Computed values

formula & symmetry & method & remark & energy of formation [eV per atom] \\
\hline
Cd8SnSiGe2 & No. 139 & optB88-vdW & doubtful: it includes the strain energy of another functional's geometry & 0.2 \\
NbVC2 & No. 160 & PBEsol & - & 0.1 \\
AlInP2 & No. 156 & PBEsol & - & -0.2 \\
LuGa2AlO6 & No. 146 & MACE-MPA-0+D3(BJ) (machine-learned potential) & - & -2.8 \\
GeSc2Te4 & No. 166 & rVV10 & - & -0.8 \\
Ge3C & No. 187 & PBEsol & - & 0.6 \\
Mn2FeSSe2 & No. 156 & LDA & doubtful: it includes the strain energy of another functional's geometry & -0.1 \\
Sr2ZrVO6 & No. 123 & LAK & doubtful: it includes the strain energy of another functional's geometry & -3.3 \\
Cu2HgBr4 & No. 121 & LDA & - & -0.6 \\
LaScTa2O8 & Cm & PBEsol & - & -3.2 \\
GeTaCSn & No. 25 & AM05 & - & 0.6 \\
Pt3SSe3Te2 & No. 156 & PBE+D3(BJ) & - & -0.4 \\